We ran r²SCAN on an In atom (bonded to 5 O; 2.45 Å from the defect) at interstitial H (charge +1; as a hydroxyl; nearest metals In at 2.5 Å, In at 2.6 Å, In at 2.8 Å, In at 2.9 Å and In at 2.9 Å) in amorphous In-Ga mixed oxide with a molar In-to-Ga ratio of 3:1 (remark: not checked against measurements; a learned potential made the glass; without the cell's charged background, about 0.2 eV higher per unit of positive charge; with the core hole its sign may differ) and found that its In 1s binding energy shift without final-state effects, relative to the In average in the defect-free film is 0.06 eV and its initial-state indium 1s core-electron binding energy minus that of the same atom without the defect is 0.38 eV.
When an In atom (bonded to 6 O; 2.56 Å from the defect) at interstitial H (charge +1; as a hydroxyl; nearest metals Zn at 2.4 Å, Ga at 2.5 Å, Ga at 2.5 Å, In at 2.6 Å and In at 3.0 Å) in low-density a-InGaZnO4 model with ρ = 5.53 g·cm⁻³ is calculated with r²SCAN (remark: not checked against measurements; a learned potential made the glass; without the cell's charged background, about 0.2 eV higher per unit of positive charge; with the core hole its sign may differ), the In 1s binding energy shift without final-state effects, relative to the In average in the defect-free film is 0.23 eV and the initial-state indium 1s core-electron binding energy minus that of the same atom without the defect is 0.05 eV.
We ran r²SCAN on an In atom (bonded to 6 O; 3.56 Å from the defect) at interstitial H (charge -1; as H on metal; nearest metals In at 1.8 Å, Zn at 1.8 Å, Ga at 2.8 Å, In at 2.9 Å and Zn at 3.0 Å) in amorphous oxide with a metal composition of In:Ga:Zn = 4:2:3 (remark: not checked against measurements; a learned potential made the glass; usually not the lowest form at this charge; without the cell's charged background, about 0.2 eV higher per unit of positive charge; with the core hole its sign may differ) and found that its In 1s binding energy shift without final-state effects, relative to the In average in the defect-free film is -0.25 eV and its initial-state indium 1s core-electron binding energy minus that of the same atom without the defect is -0.20 eV.
We ran r²SCAN on an In atom (bonded to 6 O; 3.58 Å from the defect) at an O vacancy (charge 0; the missing O was bonded to 1 In, 1 Ga and 1 Zn; nearest metals Ga at 1.5 Å, Zn at 1.6 Å, In at 2.2 Å, Zn at 3.3 Å and Zn at 3.4 Å) in amorphous oxide with a metal composition of In:Ga:Zn = 2:1:2 (remark: not checked against measurements; a learned potential made the glass; with the core hole its sign may differ) and found that its In 1s binding energy shift without final-state effects, relative to the In average in the defect-free film is -0.11 eV and its initial-state indium 1s core-electron binding energy minus that of the same atom without the defect is -0.08 eV.
We ran r²SCAN on an In atom (bonded to 6 O and 1 H; to 7 O without the defect; 1.93 Å from the defect) at interstitial H (charge -1; as H on metal; nearest metals In at 1.9 Å, In at 1.9 Å, Ga at 2.5 Å, Ga at 2.6 Å and In at 3.2 Å) in amorphous In-Ga mixed oxide with a molar In-to-Ga ratio of 2:1 (remark: not checked against measurements; a learned potential made the glass; usually not the lowest form at this charge; includes a lasting rearrangement of the glass; without the cell's charged background, about 0.2 eV higher per unit of positive charge; with the core hole its sign may differ) and found that its In 1s binding energy shift without final-state effects, relative to the In average in the defect-free film is 0.07 eV and its initial-state indium 1s core-electron binding energy minus that of the same atom without the defect is 0.06 eV.
When an In atom (bonded to 6 O; 3.53 Å from the defect) at an O vacancy holding one H (charge -1; as H on metal; the missing O was bonded to 1 In and 2 Ga; nearest metals Ga at 1.5 Å, Ga at 1.7 Å, In at 2.7 Å, Zn at 3.1 Å and In at 3.5 Å) in amorphous In-Ga-Zn oxide (In:Ga:Zn = 1:3:2) is calculated with r²SCAN (remark: not checked against measurements; a learned potential made the glass; metals trap two of the electrons, and in HSE06 such forms are almost never as stable as charge +1; without the cell's charged background, about 0.2 eV higher per unit of positive charge; with the core hole its sign may differ), the In 1s binding energy shift without final-state effects, relative to the In average in the defect-free film is -0.24 eV and the initial-state indium 1s core-electron binding energy minus that of the same atom without the defect is -0.18 eV.
We ran r²SCAN on an In atom (bonded to 6 O; 2.84 Å from the defect) at interstitial H (charge -1; as a hydroxyl; nearest metals Zn at 2.3 Å, Zn at 2.5 Å, In at 2.5 Å, In at 2.8 Å and Ga at 3.0 Å) in amorphous oxide with a metal composition of In:Ga:Zn = 3:1:1 (remark: not checked against measurements; a learned potential made the glass; metals trap two of the electrons, and in HSE06 such forms are almost never as stable as charge +1; includes a lasting rearrangement of the glass; without the cell's charged background, about 0.2 eV higher per unit of positive charge; with the core hole its sign may differ) and found that its In 1s binding energy shift without final-state effects, relative to the In average in the defect-free film is 0.66 eV and its initial-state indium 1s core-electron binding energy minus that of the same atom without the defect is 0.07 eV.
We ran r²SCAN on an In atom (bonded to 5 O; 2.63 Å from the defect) at interstitial H (charge -1; as H on metal; nearest metals Zn at 1.6 Å, Zn at 1.7 Å, In at 2.6 Å, Ga at 2.9 Å and Zn at 3.2 Å) in amorphous In-Ga-Zn oxide (In:Ga:Zn = 2:1:1) (remark: not checked against measurements; a learned potential made the glass; usually not the lowest form at this charge; includes a lasting rearrangement of the glass; without the cell's charged background, about 0.2 eV higher per unit of positive charge; with the core hole its sign may differ) and found that its In 1s binding energy shift without final-state effects, relative to the In average in the defect-free film is 0.45 eV and its initial-state indium 1s core-electron binding energy minus that of the same atom without the defect is 0.21 eV.
We ran r²SCAN on an In atom (neighbours O at 2.14, 2.16, 2.22, 2.22 and 2.32 Å; H at 1.87 Å; nearest metal In at 3.17 Å; 1.87 Å from the defect) at interstitial H (charge -1; as H on metal; nearest metals In at 1.9 Å, In at 2.3 Å, In at 2.7 Å, In at 3.2 Å and Ga at 3.4 Å) in amorphous In-Ga mixed oxide with a molar In-to-Ga ratio of 1:1 (remark: not checked against measurements; a learned potential made the glass; usually not the lowest form at this charge; without the cell's charged background, about 0.2 eV higher per unit of positive charge; with the core hole its sign may differ) and found that its In 1s binding energy shift without final-state effects, relative to the In average in the defect-free film is 0.14 eV and its initial-state indium 1s core-electron binding energy minus that of the same atom without the defect is -0.05 eV.
When an In atom (bonded to 5 O; 2.63 Å from the defect) at interstitial H (charge -1; as a hydroxyl; nearest metals Zn at 2.5 Å, In at 2.6 Å, In at 2.6 Å, Ga at 2.7 Å and Zn at 2.9 Å) in amorphous oxide with a metal composition of In:Ga:Zn = 5:1:6 is calculated with r²SCAN (remark: not checked against measurements; a learned potential made the glass; it may ionize in a larger cell; metals trap two of the electrons, and in HSE06 such forms are almost never as stable as charge +1; without the cell's charged background, about 0.2 eV higher per unit of positive charge; with the core hole its sign may differ), the In 1s binding energy shift without final-state effects, relative to the In average in the defect-free film is -0.33 eV and the initial-state indium 1s core-electron binding energy minus that of the same atom without the defect is 0.09 eV.
When an In atom (bonded to 6 O; to 5 O without the defect; 3.53 Å from the defect) at an O vacancy (charge +2; the missing O was bonded to 2 In and 2 Zn; nearest metals In at 2.2 Å, Zn at 2.3 Å, Zn at 2.4 Å, In at 2.6 Å and Zn at 3.4 Å) in amorphous In-Zn mixed oxide with a molar In-to-Zn ratio of 1:2 is calculated with r²SCAN (remark: not checked against measurements; a learned potential made the glass; includes a lasting rearrangement of the glass; without the cell's charged background, about 0.2 eV higher per unit of positive charge; with the core hole its sign may differ), the In 1s binding energy shift without final-state effects, relative to the In average in the defect-free film is 0.39 eV and the initial-state indium 1s core-electron binding energy minus that of the same atom without the defect is 0.20 eV.
When an In atom (bonded to 5 O; 3.66 Å from the defect) at interstitial H (charge -1; as H on metal; nearest metals In at 1.9 Å, In at 1.9 Å, Zn at 3.0 Å, Ga at 3.3 Å and In at 3.4 Å) in amorphous oxide with a metal composition of In:Ga:Zn = 2:2:1 is calculated with r²SCAN (remark: not checked against measurements; a learned potential made the glass; usually not the lowest form at this charge; without the cell's charged background, about 0.2 eV higher per unit of positive charge; with the core hole its sign may differ), the In 1s binding energy shift without final-state effects, relative to the In average in the defect-free film is -0.06 eV and the initial-state indium 1s core-electron binding energy minus that of the same atom without the defect is 0.05 eV.